Simulation summary

With hybrid DFT (HSE06), we obtain for Y2GeCl2 (P-3m1) a computed bandgap of 0.44 eV.
With r²SCAN+rVV10, we obtain for Rb₂Sb₄S₇ (P2₁/c) a splitting of the top two valence bands of 0.07 eV.
Calculations on Hf2V4Al3C3 (C2/c) with DFT (r2SCAN) yield an electronic density of states at the Fermi level N(EF) of 0.50 per eV per atom.
Calculations on RbPt2O3 (R-3m) with DFT (r2SCAN) yield a volume per atom of 17.4 A^3/atom.